Computed values

Crystal & Symmetry & Theory & Computed energy band gap [eV] \\
\hline
Y2MnS4 & Fd-3m, No. 227 & HSEsol & 1.83 \\